Computed values

PBEsol run on lutetium scandium yttrium oxide LuScY2O6 in Cm (remark: doubtful: the cell and its end members may not have kept one structure) finished: ΔH_mix relative to ScYO3 (Cm) and LuYO3 (Cm) = 23.39 meV per atom